Calculated properties

[MACE-MPA-0 (machine-learned potential)] Ag2CuAsO4 (space group P1), Cl substituting for O (site 3 of 4), 1 in 16: ΔE_sub = 0.98 eV
[HSE] ordered In0.5Ga0.5P0.75Sb0.25 (space group Pm), Se on the Sb site, 1 out of 4 (remark: doubtful: it includes the strain energy of another functional's geometry): ΔE_sub = -0.93 eV
[DFT-LDA] Mn2CrSi (space group Fm-3m), Cd on the Mn site, 1 out of 16 (remark: doubtful: it includes the strain energy of another functional's geometry): ΔE_sub = 3.71 eV
[HSE] AlZr3C2 MAX phase, Mg on the Zr site (6-fold site), 1 out of 24: ΔE_sub = 3.78 eV
[GAM] Al2Cu2NiIrTi2 (space group P-4m2), Cd on the Cu site (site 1 of 2), 1 out of 8 (remark: doubtful: it includes the strain energy of another functional's geometry): ΔE_sub = 1.39 eV
[r²SCAN] ordered Sn0.3Ge0.4Si0.3 (space group Imm2), Ga on the Sn site (site 2 of 3), 1 out of 9: ΔE_sub = -0.08 eV
[r2SCAN+D3(BJ)] Ga2S3 (space group Cm), Zn on the Ga site (site 4 of 4), 1 out of 12 (remark: doubtful: it includes the strain energy of another functional's geometry): ΔE_sub = 0.44 eV
[HSE] In4IrBa (space group Pmma), Al on the In site (next to 2 Ir), 1 out of 16: ΔE_sub = -0.64 eV
[PET-OMAD-S (machine-learned potential)] Ni2ZrGe3 (space group I4/mmm), Bi on the Ge site (5-fold site), 1 out of 12: ΔE_sub = 1.79 eV
[optB88-vdW] SnCu2Au2 (space group P4/mbm), Al on the Sn site, 1 out of 6 (remark: doubtful: it includes the strain energy of another functional's geometry): ΔE_sub = -0.59 eV
[HSE] Pt6CrY (space group P4/mmm), Au on the Pt site (next to 8 Pt and 4 Y), 1 out of 24 (remark: doubtful: the cells may be in different spin or electronic states, so their differences needn't come from the stated change): ΔE_sub = -0.16 eV
[HSE] ScGe2 (space group Cmcm), Al substituting for Ge (next to 2 Ge and 6 Sc), 1 in 36: ΔE_sub = 0.47 eV